Simulation summary

formula; case; theory; remark; Ge 3d5/2 binding energy (referenced to the vacuum level of the adsorbate-free surface, calibrated to one measured line) [eV]; Ge 3d5/2 core-level shift with respect to the substrate line [eV]
bare Ge(100) p(2×2) surface with tilted dimers; "surface Ge atom (bonded to 3 Ge, and to In of the adsorbate; 0.3 Å below the adsorbate-free surface's top heavy atom; one of 2 alike) beside the adsorbed product of the step InMe2* → InMe* + Me* (earlier: InMe3 dissociates at its bond to Me), at a coverage of 0.78/nm²"; PBEsol ΔSCF on r2SCAN+rVV10 geometries; "its lab check passed, but had no case like this; a 3p hole stands in for the 3d one; the product may have lower forms"; 33.56; -0.27